Simulation summary

Q: What does HSE06 on r2SCAN geometries give for an O atom (bonded to 3 In and 1 Zn; to 2 In and 1 Zn without the defect; 3.03 Å from the defect) at interstitial H (charge -1; as a hydroxyl; nearest metals In at 2.6 Å, In at 2.6 Å, Zn at 2.7 Å, In at 2.7 Å and In at 2.9 Å) in amorphous ternary oxide containing indium and zinc in a mole ratio of 1 to 1 (remark: such values missed their lab check; a learned potential made the glass; it may ionize in a larger cell; metals trap two of the electrons, and in HSE06 such forms are almost never as stable as charge +1)?
A: The C_Q(¹⁷O) is 1.96 MHz.

Q: What does ωB97M-V/SMD//B3LYP-D4 give for the wet-etch step in which aqueous H2O2 breaks the Nb-O bond of the Nb2O5 cluster model NbO(OH)2-ONbO(OH)2 while keeping its own O-O bond (3 further explicit waters, etchant at 1 mol/L, a path on which the metal first binds the new group) (remark: this method missed its lab check; the change with temperature is unreliable; the metal has fewer neighbors than in many solids, so may react far more easily than its film; the metal may hold too few waters; ωB97M-V's barriers on metals are below measured ones; forms with a further bridge, which can be much lower, were left out)?
A: The ΔG‡(80 °C, largest rise from reactants or any earlier minimum) is 15.8 kJ/mol and the decadic logarithm of the Eyring–Polanyi rate per bond in s⁻¹ at 80 °C with etchant at 1 mol dm⁻³ is 10.5.

Q: What does rev-vdW-DF2 give for CH3CH(CH3)C(CH3)CH3 adsorbed on the Ru (0001) facet (remark: some starts fell apart, so it may be short-lived)?
A: The net atoms-in-molecules (AIM) charge of the adsorbate is -0.18 e, the change in work function due to adsorption of one adsorbate per 1.02 nm² is -1.04 eV and the ω_max of the adsorbate (harmonic) is 3024 1/cm.

Task: estimate the r2SCAN-D4//ωB97X-D3(BJ) result for the formation of HfCl3 and SiCl4 from HfCl4 and SiCl3 via gas-phase abstraction (remark: the same calculation in ωB97M-V missed its lab check on transition metals' reaction enthalpies; strong spin-orbit coupling is left out).
Answer: enthalpy of reaction at 298 K 54.5 kJ/mol

Task: estimate the HSE06-D3(BJ)//r2SCAN+rVV10 result for the reaction Ge-H* + SiH3Me → Ge-SiH2Me* + H2 (SiH3Me = methylsilane) on Si0.5Ge0.5(100)-2×1 surface with one hydrogen atom bonded to each end of every dimer (1.22 nm² cell) (remark: r2SCAN+rVV10 missed its lab check on barriers; one random arrangement of the alloy).
Answer: activation barrier from the adsorbed state 1.96 eV and ΔE‡ relative to the separated reactants 1.58 eV

Task: estimate the harmonic transition-state theory on RPBE//rev-vdW-DF2 result for the reaction MoF5* + H* → MoF4* + HF* on Si-terminated Mo3Si(110) (remark: a bond is so stretched that an adsorbate may be little more than its pieces; a lower path, on which other bonds change too, may exist; a lower minimum than the products' lies just after the saddle).
Answer: log10 of the site-normalized backward rate constant in s⁻¹ at unit coverages, 300 °C 2.1

Q: What does CCSD(T)//PBE0-D3(BJ) give for the gas-phase reaction SnMe3(NiPr2) → SnHMe3 + iPrN=CMe2 (remark: not checked against measurements)?
A: The reaction enthalpy at 298 K is 66.8 kJ/mol.

Task: estimate the a collision-limit estimate on r2SCAN-D4//PBE0-D3(BJ) result for the gas-phase reaction WF5(OEt) → WF5 + OEt (remark: not checked against measurements).
Answer: upper bound on log10(k∞/s⁻¹) at 200 °C -23.2, upper bound on log10(k∞/s⁻¹) at 300 °C -15.6 and upper bound on log10(k∞/s⁻¹) at 400 °C -10.3

Task: estimate the DFT-r2SCAN result for an added Cu atom in a-ZnSnO3 (mean over cells' lowest sites) (remark: not checked against measurements; a learned potential made the glass).
Answer: (+2/+1) thermodynamic transition level above the valence band edge 0.90 eV

Q: What does PBEsol ΔSCF on HSE06 geometries give for a Si atom (bonded to 4 O at 1.58 to 1.81 Å; 2.2 Å from the defect's centre; 4.0 Å into the amorphous SiO2 from the interface) at an O vacancy (charge +2; 3.5 Å into the amorphous SiO2 from the interface) in a stack of monoclinic-phase (001) HfO2 on top of a-SiO2 (remark: atoms' shifts narrowly missed their lab check; one small model of the interface; includes a wider rearrangement of the stack; atoms move off their sites; the frozen core made Si's shifts 12% too large in test molecules)?
A: The ΔBE(Si 2p), final-state component, w.r.t. avg. BE inside defect-free a-SiO2 is -0.13 eV.

Q: What does B3LYP-D4/C-PCM give for the second transition state in the aqueous oxidation of the Si-Si bond of SiH2-SiH2 in the ring SiH2(SiH2)4 (a cluster model of amorphous silicon) by HO2⁻ (3 further explicit waters, etchant at 1 mol/L, multistep oxidation; at this point: Si-O forms, Si-Si breaks, O-O breaks and H transfer)?
A: The distance between the central Si and the leaving Si is 2.466 Å and the imag. freq. (abs. value) is 488 1/cm.

Task: estimate the transition-state theory on rev-vdW-DF2//r2SCAN+rVV10 result for tricarbonyl(trimethylenemethane)ruthenium adsorbed on a full inhibitor layer of benzotriazole (bound by benzotriazole + OH* → C6H4N3* + H2O; 2.1 per nm²) on amorphous SiO2 with 4.1 OH per nm² (1.45 nm² cell) (remark: not checked against measurements; one patch of a glass that a learned potential made; the slab has a lower form; with estimated vibrations).
Answer: Arrhenius activation energy E_a,des for desorption of the intact molecule, T = 250 °C 0.60 eV, log10 of the first-order rate constant for molecular desorption in s⁻¹ at 150 °C 10.4, log10 of the first-order rate constant for molecular desorption in s⁻¹ at 250 °C 11.8 and log10 of the first-order rate constant for molecular desorption in s⁻¹ at 350 °C 12.7

Task: estimate the r2SCAN (VASP) result for C_Ge at the (111) extrinsic stacking fault in cubic Ge (space group Fd-3m, cubic) (charge 0).
Answer: relaxation volume far from the fault -26.2 Å³

Task: estimate the PBE0-D3(BJ) result for the gas-phase reaction Ru(acnac)3 → Ru(acnac)2 + acnac (acnac: 4-methylamino-3-penten-2-onato).
Answer: Ru-N bond length to the leaving ligand in the reactant 2.080 Å, Ru-O bond length to the leaving ligand in the reactant 2.011 Å, cumulative Wiberg-Mayer bond order of the leaving ligand to the remaining fragment 0.88, Bader fragment charge of the leaving ligand before dissociation -0.54 e and vertical bond dissociation energy, electronic energy only 504 kJ/mol

Task: estimate the PBEsol + Landauer transport result for a pair of C11b MoSi2(110) leads with 11.3 × 10¹⁴ atoms cm⁻² of N between them (listed from the bottom up, close-packed rows parallel) (remark: the same calculation in r2SCAN missed its lab check on sharp joins of pure metals; an idealized interface; sensitive to the cell, as the crystal has few channels; a lower structure may exist).
Answer: RA 34.5 fΩ m², electron reflection coefficient R (mean) 80.7 % and area-normalised Landauer conductance, G/A 0.02337 ×10¹⁵ S/m²

Q: What does DFT-r2SCAN give for an In atom (neighbours O at 2.06, 2.10, 2.15, 2.19 and 2.21 Å; nearest metal Ga at 2.99 Å; 2.48 Å from the defect) at an O vacancy (charge +1; the missing O was bonded to 1 In, 1 Ga and 1 Zn; nearest metals Zn at 1.7 Å, Ga at 2.1 Å, In at 2.5 Å, Ga at 3.2 Å and Ga at 3.5 Å) in InGaZnO4 (amorphous, quench rate = 270 K/ps) (remark: not checked against measurements; a learned potential made the glass; this method's Ga and In couplings were 30 to 70% too small in two measured radicals; the isotropic part lacks core polarization; this form is never the stable one in HSE06)?
A: The isotropic ¹¹⁵In HFCC is 75.0 MHz, the smallest-magnitude eigenvalue of the In-115 hyperfine matrix is 63.0 MHz, the A_mid(¹¹⁵In) (hyperfine principal value of intermediate magnitude) is 64.0 MHz and the ¹¹⁵In A-tensor principal value (largest by absolute value) is 97.0 MHz.

Q: What does HSE06 ΔSCF on r2SCAN geometries give for an O atom (neighbours Ga at 1.82 Å (which has 4 O), Ga at 1.83 Å (4 O), Zn at 2.11 Å (5 O); 2.65 Å from the defect) at an O vacancy (charge +2; the missing O was bonded to 3 Ga; nearest metals Ga at 2.3 Å, Ga at 2.3 Å, Ga at 2.6 Å, Ga at 2.8 Å and Ga at 3.5 Å) in amorphous Ga-Zn oxide (Ga:Zn = 5:1) (remark: not checked against measurements; a learned potential made the glass; without the cell's charged background, about 0.2 eV higher per unit of positive charge)?
A: The O 1s XPS binding energy shift vs. the mean over O atoms in the defect-free film is -0.24 eV.

Q: What does DD-PBE0 on HSE06 geometries give for Ti on C's site in C (space group Fd-3m) (charge -1, spin 1/2, about D2d symmetry, nucleus: C with 4 C at 1.54 to 1.56 Å, 2.95 Å from the atom with the most spin, mean of 8 alike)?
A: The A_iso(¹³C) is 3.25 MHz, the axial component b of the carbon-13 hyperfine tensor (A∥ = a + 2b) is 0.65 MHz and the N↑ − N↓ in the atom's Voronoi cell is 0.004 electrons.

Task: estimate the DFT-PBEsol result for polar orthorhombic (Pca21) Hf0.5Zr0.5O2 ((111) film at +2% biaxial strain, one quasi-random Hf16Zr16O64 cell, uniform polarization reversal through the tetragonal structure) (remark: not checked against measurements).
Answer: energy barrier to polarisation reversal, ΔE_b 44.9 meV per formula unit and ferroelectric polarization P_s along c, half of the total reversal 2P_s 49.0 μC cm⁻²

Q: What does r2SCAN-D4//ωB97X-D3(BJ) give for the gas-phase ion-pair formation e⁻ + HfCl3(Me-amd) → HfCl2(Me-amd)⁺ + Cl⁻ + e⁻ (Me-amd: N,N'-dimethylacetamidinato) (remark: not checked against measurements)?
A: The thermodynamic energy threshold E_thr at 0 K is 7.06 eV.

Q: What does transition-state theory on PBE0-D3(BJ) give for the gas-phase reaction Mo(OEt)5 → MoH(OEt)4 + MeCHO (remark: not checked against measurements)?
A: The base-10 logarithm of the high-pressure limiting rate constant (in s⁻¹) at 200 °C is -6.6, the base-10 logarithm of the high-pressure limiting rate constant (in s⁻¹) at 300 °C is -3.1 and the base-10 logarithm of the high-pressure limiting rate constant (in s⁻¹) at 400 °C is -0.6.

Task: estimate the DFT-PBEsol result for oxygen at the Σ5 (210)[001] symmetric tilt grain boundary in bcc tungsten (one solute atom per 0.90 nm²) (remark: only its sign in r2SCAN was checked against measurements).
Answer: effect of solute on work of separation, per solute atom, Rice-Wang (positive = cohesion-enhancing, negative = embrittling), without solute rearrangement to other surface sites -1.97 eV

Q: What does PBEsol ΔSCF on r2SCAN+rVV10 geometries give for a Si atom (in C3H9Si; bonded to 3 C, and to 3 Mo of the surface) of reacted SiMe3Cl (split into C3H9Si (on Mo) and Cl (on Mo)) on pristine molybdenum (110) substrate (coverage 0.89 per nm²) (remark: not checked against measurements; other products may be lower)?
A: The work-function-corrected Si 2p3/2 BE shift (adsorbate-free surface Φ added) relative to Si bonded to 3 C and Cl in gas-phase TMSCl is -2.27 eV.

Q: What does DFT (LDA) give for Ruddlesden-Popper Sr4Ti3O10 with 2 Al for Ti and 1 O vacancy in 2 formula units (lowest arrangement found, stress-free, space group Amm2, the ideal Ruddlesden-Popper cell's axes a ≤ b) (remark: the same calculation in r2SCAN+rVV10 missed its lab check; its symmetry isn't settled)?
A: The soft phonon frequency for polarization along a is 162 1/cm, the soft TO mode frequency for E ∥ b is 162 1/cm, the soft-mode frequency (E ∥ c) is 178 1/cm, the fractional soft-mode contribution to ε_ion along a is 0.11, the b-axis soft-mode contribution normalized to the b-axis ionic dielectric constant is 0.11 and the relative weight of the soft mode in the phonon part of the permittivity (E ∥ c) is 0.32.

Q: What does DFT-r2SCAN give for cleavage through a sheet of interstitial H in the (111) plane of Si (space group Fd-3m) (1.95 H per nm² or 1 per 4 primitive cells of the plane, neutral cell, cut between atomic planes 2.36 Å apart) (remark: may be of another magnetic state)?
A: The max. atomic magnetic moment (rigid opening displacement δ = 2.2 Å) is 0.24 Bohr magnetons and the maximum atomic moment m_max in the large-separation limit of rigid cleavage is 0.26 Bohr magnetons.

Q: What does transition-state theory on ωB97M-V//r2SCAN+rVV10 give for the reaction O-H* + Hf(NMe2)4 → O-Hf(NMe2)3* + HNMe2 (first ligand exchange) on hydroxylated MgO(111) with 13.1 μ-OH per nm² (0.91 nm² cell) (remark: r2SCAN+rVV10 missed its lab check on barriers; crowded by its periodic images)?
A: The lg(k/s⁻¹), adsorbed state → TS, at 100 °C is 7.8, the lg(k/s⁻¹), adsorbed state → TS, at 200 °C is 8.7, the lg(k/s⁻¹), adsorbed state → TS, at 300 °C is 9.3 and the lg(k/s⁻¹), adsorbed state → TS, at 400 °C is 9.7.

Q: What does PBE0-D3(BJ)//ωB97X-D3(BJ) give for the reactant complex (RC) for the abstraction MoCl5(g) + SiCl3(g) → MoCl4(g) + SiCl4(g) (triplet) (remark: not checked against measurements)?
A: The relative enthalpy ΔH at 298 K (isolated reactants taken as zero) is -15.3 kJ/mol.

Q: What does optB88-vdW//rev-vdW-DF2 give for splitting of chemisorbed CH2CHC into adsorbed CHCHC and a hydrogen adatom on Al-terminated RuAl(100) (remark: the same calculation in rev-vdW-DF2 missed its lab check)?
A: The E_a from the adsorbed reactant is 1.30 eV.

Q: What does RPBE//rev-vdW-DF2 give for atomic I adsorbed on Al-terminated θ-CuAl2(001) (remark: the same calculation in rev-vdW-DF2 missed its lab check on binding energies)?
A: The harmonic free energy of adsorption at 10 Pa and 200 °C is -1.41 eV, the harmonic free energy of adsorption at 10 Pa and 300 °C is -1.21 eV and the harmonic free energy of adsorption at 10 Pa and 400 °C is -1.00 eV.

Q: What does r2SCAN+rVV10 give for a free-standing (110) film of 12 cation layers cut from zinc blende (F-43m) AlN (indexed on a 4.4 × 4.4 × 4.4 Å cell, bare) (remark: not checked against measurements)?
A: The surface formation energy (mean of both faces) is 2.75 J/m2, the energy difference ΔE relative to the bulk P63mc wurtzite polymorph is 432.5 meV per cation, the energy of the crystal that it was cut from relative to the bulk wurtzite (P63mc) phase is 47.6 meV per cation and the magnitude of the vacuum potential step across the slab is 0.00 eV.

Task: estimate the ωB97X-D3(BJ) result for the transition state of the gas-phase protolysis SiH2Cl2 + H2O2 → SiHCl2OOH + H2 (singlet path).
Answer: Si-H distance (breaking bond) 1.71 Å, Mayer bond order (MBO) of the Si–H bond being broken 0.56, H-O distance (breaking bond) 1.14 Å, Mayer bond order (MBO) of the H–O bond being broken 0.52, incipient Si–O bond distance 1.81 Å and MBO(Si···O) for the bond being formed 0.82

Task: estimate the ωB97M(2)//PBE0-D3(BJ) result for the gas-phase reaction HfF(OH)3 → HfF(OH)2 + OH (remark: not checked against measurements).
Answer: bond strength as the dissociation enthalpy at T = 298 K 542.7 kJ/mol